Calculated properties

1. PtGe3Se3Te (space group #123), +1% uniaxial strain parallel to [110]: DFT (r2SCAN) (remark: doubtful) density of states within about 0.2 eV of the Fermi energy 0.222 states/eV per atom
2. W3GaC (space group #221): DFT (r2SCAN) density of states within about 0.2 eV of the Fermi energy 0.508 states/eV per atom
3. CdSnSb2 (space group P3m1), +1% uniaxial strain along [0001]: DFT (r2SCAN) density of states within about 0.2 eV of the Fermi energy 0.226 states/eV per atom, total energy per atom referenced to zero strain 0.607 meV per atom, uniaxial stress σ (positive in tension) 0.614 GPa
4. TaMoS2Te2 (space group #156): DFT (LDA) density of states within about 0.2 eV of the Fermi energy 0.603 states/eV per atom
5. TaSSe, two-dimensional (2D) nanosheet: DFT-PBEsol density of states within about 0.2 eV of the Fermi energy 0.549 states/eV per atom, average in-plane Young's modulus Y_2D 92.11 N/m
6. B2 AlRu: AM05 density of states within about 0.2 eV of the Fermi energy 0.778 states/eV per atom, mean Fermi speed 5.664 10⁵ m/s
7. LiInO2 (space group P4/mmm), started as P4mm: DFT (r2SCAN) density of states within about 0.2 eV of the Fermi energy 0.063 states/eV per atom, total energy with respect to the P4/mmm structure 0.19 meV per atom
8. NbFeCo3Cu3 (space group P-4m2): DFT-PBE density of states within about 0.2 eV of the Fermi energy 0.616 states/eV per atom, spin polarisation of the electronic states near the Fermi level -63.69 %, max. atomic spin moment m_s 2.836 μB
9. KAlRu2O6 (space group #44), +1% equibiaxial strain in (001), other strain components zero: WC (remark: doubtful: the average over energy may be far from the value at the Fermi level itself, and can even change the other way) density of states within about 0.2 eV of the Fermi energy 0.614 states/eV per atom
10. Li4Mg2PbSn (space group #166), -3% uniaxial strain parallel to [0001]: DFT (r2SCAN) density of states within about 0.2 eV of the Fermi energy 0.196 states/eV per atom, total energy per atom referenced to zero strain 5.884 meV per atom, uniaxial stress σ (positive in tension) -3.385 GPa
11. Rb5Ag3 (space group #156): RPBE density of states within about 0.2 eV of the Fermi energy 0.400 states/eV per atom
12. WRe2 (space group #164): DFT-PBE density of states within about 0.2 eV of the Fermi energy 0.879 states/eV per atom
13. CuScPCl (space group #160), using the CuScAsCl cell parameters: DFT (LDA) (remark: doubtful) density of states within about 0.2 eV of the Fermi energy 0.899 states/eV per atom
14. AgCo2Sn (space group #25): DFT-PBEsol (remark: doubtful) density of states within about 0.2 eV of the Fermi energy 1.315 states/eV per atom
15. GeSiBi2Cl2 (space group Pmm2): DFT (LDA) (remark: doubtful) density of states within about 0.2 eV of the Fermi energy 0.331 states/eV per atom
16. AgInGa2 (space group #12): DFT-PBE density of states within about 0.2 eV of the Fermi energy 0.346 states/eV per atom, mean Fermi speed 12.12 10⁵ m/s